Computed values

At the r2SCAN+rVV10 level, a surface O atom (bonded to 2 H and Ta; donating an H bond to Cl; 2.0 Å below the adsorbate-free surface's top heavy atom) beside reacted HCl (split into Cl (on Ta) and H (on O)) on a-Ta₂O₅ (4.7 OH/nm²) (coverage 0.79 per nm²) (remark: one small patch, and a learned potential made the glass; the surface is metastable, as it has a lower form; other products may be lower) shows a smallest bond length d(O–H) of 0.97 Å, a longest O–H bond length of 0.99 Å, an O–Ta bond length of 2.33 Å and a H···acceptor distance of the hydrogen bond donated to Cl of 2.24 Å.

According to r2SCAN+rVV10, a surface O atom (bonded to 2 H and Hf; donating an H bond to Cl, donating an H bond to O; 0.1 Å below the adsorbate-free surface's top heavy atom) beside intact adsorbed SiCl2 on a-HfO₂ (6.7 OH/nm²) (coverage 0.84 per nm²) (remark: one small patch, and a learned potential made the glass; a bond of the surface opens) has a smallest bond length d(O–H) of 0.97 Å, a longest O–H bond length of 1.01 Å, an O–Hf bond length of 2.23 Å, a H···acceptor distance of the hydrogen bond donated to O of 1.62 Å and a H···acceptor distance of the hydrogen bond donated to Cl of 2.31 Å.